First-principles data

Crystal  Space group  Case  Theory  Remark  Surface energy [J/m2]
gamma-InSe  R3m  (0001) surface  DFT-r2SCAN  -  0.03
ThTcGaH<sub>2</sub>  Cmcm  (011) surface  DFT-r2SCAN  -  1.30
PaTc3B2  P6/mmm  (11-21) surface  DFT-r2SCAN  -  2.16
La2SnO2S3  Pnma  (011) surface  r2SCAN+rVV10  -  0.83
YNi3Cu2  P6/mmm  (20-21) surface, no spin  DFT-r2SCAN  -  1.90
Mg<sub>3</sub>HfSn<sub>4</sub>I<sub>18</sub>  P3  (01-11) surface  DFT-r2SCAN  -  0.11
Bi<sub>2</sub>Sn<sub>2</sub>O<sub>7</sub>  Cc  (11-2) surface  DFT-r2SCAN  perhaps lowered by a distortion  1.16
TiTa3S6  Pmma  (100) surface  r2SCAN+rVV10  -  1.10
U2CN2  P-3m1  (0001) surface  DFT-r2SCAN  -  1.09
Ca2(C2)(CN2)  C2/m  (10-1) surface  DFT-PBEsol  -  0.43
HfZr<sub>2</sub>Ge  P4<sub>2</sub>/n  (201) surface  DFT-PBEsol  -  2.03
Ti<sub>2</sub>OsIr<sub>2</sub>Ge<sub>2</sub>  R3m  (11-20) surface  DFT-r2SCAN  -  2.07